First-principles data

the gas-phase dissociative electron attachment e⁻ + pyridazine → C4H3N2⁻ (SMILES [c]1ccnnc1) + H; ωB97M-V//ωB97X-D3(BJ) (remark: not checked against measurements); Eth (thermochemical, 0 K): 2.90 eV
the gas-phase dissociative electron attachment e⁻ + BH2(NH3) → BH(NH3)⁻ (as loosely held pieces) + H; ωB97M-V//ωB97X-D3(BJ) (remark: not checked against measurements); Eth (thermochemical, 0 K): 4.32 eV
gas-phase dissociative electron attachment e⁻ + Ge(allyl)Cl3 → GeCl3⁻ + allyl; r²SCAN-D4//ωB97X-D3(BJ) (remark: not checked against measurements); Eth (thermochemical, 0 K): -1.39 eV
the gas-phase dissociative electron attachment e⁻ + TeO2F → TeOF + O⁻; PBE0-D3(BJ)//ωB97X-D3(BJ) (remark: not checked against measurements); Eth (thermochemical, 0 K): 1.10 eV
gas-phase dissociative ionization e⁻ + GeHMeCl → GeHMe + Cl⁺ + 2 e⁻; PBE0-D3(BJ)//ωB97X-D3(BJ) (remark: not checked against measurements); Eth (thermochemical, 0 K): 16.19 eV
gas-phase dissociative electron attachment e⁻ + TaCl2(NMe2) → TaCl(NMe2) + Cl⁻; ωB97M-V//ωB97X-D3(BJ) (remark: not checked against measurements; a ground state's spin is unsure; spin-contaminated); Eth (thermochemical, 0 K): 1.25 eV
gas-phase dissociative ionization e⁻ + BMeCl → BCl + CH3⁺ + 2 e⁻; B2GP-PLYP-D3(BJ)//ωB97X-D3(BJ) (remark: not checked against measurements); Eth (thermochemical, 0 K): 12.60 eV
the gas-phase dissociative electron attachment e⁻ + Ni(CO)3(N2) → Ni(CO)2(N2)⁻ + CO; ωB97M-V//ωB97X-D3(BJ) (remark: not checked against measurements; the double hybrid and the other functionals disagree); Eth (thermochemical, 0 K): 0.38 eV
the gas-phase dissociative electron attachment e⁻ + Sn(nBu)Cl2 → SnCl2⁻ + nBu; B2GP-PLYP-D3(BJ)//ωB97X-D3(BJ) (remark: not checked against measurements); Eth (thermochemical, 0 K): -0.70 eV
gas-phase dissociative electron attachment e⁻ + TiCpMe → TiCp⁻ + CH3; r²SCAN-D4//ωB97X-D3(BJ) (remark: not checked against measurements; a ground state's spin is unsure; an electronic state is unsure); Eth (thermochemical, 0 K): 2.42 eV
the gas-phase ion-pair formation e⁻ + Se(NH2)2 → Se(NH2)⁺ + NH2⁻ + e⁻; ωB97M-V//ωB97X-D3(BJ) (remark: not checked against measurements; spin-contaminated); Eth (thermochemical, 0 K): 10.16 eV
gas-phase ion-pair formation e⁻ + BMe2(OH2) → BMe(OH2)⁺ + CH3⁻ + e⁻; r²SCAN-D4//ωB97X-D3(BJ) (remark: not checked against measurements); Eth (thermochemical, 0 K): 9.59 eV
dissociative ionization of gaseous Ru(CO)(PH3) by electron impact to give Ru(CO) + PH3⁺ + 2 e⁻; CCSD(T)//ωB97X-D3(BJ) (remark: not checked against measurements; a ground state's spin is unsure); Eth (thermochemical, 0 K): 11.09 eV
the gas-phase ion-pair formation e⁻ + SnH(OMe) → Sn(OMe)⁺ + H⁻ + e⁻; r²SCAN-D4//ωB97X-D3(BJ) (remark: not checked against measurements); Eth (thermochemical, 0 K): 8.41 eV
dissociative electron attachment to gas-phase FeI(CO) yielding I⁻ and Fe(CO); r²SCAN-D4//ωB97X-D3(BJ) (remark: not checked against measurements; a ground state's spin is unsure); Eth (thermochemical, 0 K): 0.64 eV
F⁻ + TaH⁺ ion-pair channel of gas-phase TaHF under electron impact; CCSD(T)//ωB97X-D3(BJ) (remark: not checked against measurements; a ground state's spin is unsure); Eth (thermochemical, 0 K): 10.27 eV
gas-phase reaction e + ZrBr → Zr⁺ + Br + 2e; B2GP-PLYP-D3(BJ)//ωB97X-D3(BJ) (remark: not checked against measurements; includes a large, rough spin-orbit shift; a ground state's spin is unsure; an atom's spin-orbit lowering may be too small); Eth (thermochemical, 0 K): 10.54 eV
gas-phase electron–WF4 collision process yielding the WF3⁺ fragment ion, a neutral F atom and 2 free electrons; r²SCAN-D4//ωB97X-D3(BJ) (remark: not checked against measurements; a ground state's spin is unsure); Eth (thermochemical, 0 K): 13.83 eV
dissociative ionization of gaseous CuCl(PH3) by electron impact to give CuCl + PH3⁺ + 2 e⁻; r²SCAN-D4//ωB97X-D3(BJ) (remark: not checked against measurements); Eth (thermochemical, 0 K): 11.71 eV
gas-phase dissociative electron attachment e⁻ + AlMe2(AsH3) → AlMe2⁻ + AsH3; CCSD(T)//ωB97X-D3(BJ) (remark: not checked against measurements); Eth (thermochemical, 0 K): -0.70 eV
B(OH) + F⁺ + 2e⁻ channel in the electron ionization of gas-phase BF(OH); ωB97M-V//ωB97X-D3(BJ) (remark: not checked against measurements); Eth (thermochemical, 0 K): 22.38 eV
gas-phase dissociative electron attachment e⁻ + SiMe2(nPr) → SiMe2 + nPr⁻; CCSD(T)//ωB97X-D3(BJ) (remark: not checked against measurements); Eth (thermochemical, 0 K): 2.53 eV
gas-phase reaction e + SeH → Se⁺ + H + 2e; r²SCAN-D4//ωB97X-D3(BJ) (remark: not checked against measurements); Eth (thermochemical, 0 K): 13.04 eV
gas-phase dissociative electron attachment e⁻ + Al(nPr)Cl2 → Al(nPr)Cl + Cl⁻; ωB97M-V//ωB97X-D3(BJ) (remark: not checked against measurements); Eth (thermochemical, 0 K): 1.57 eV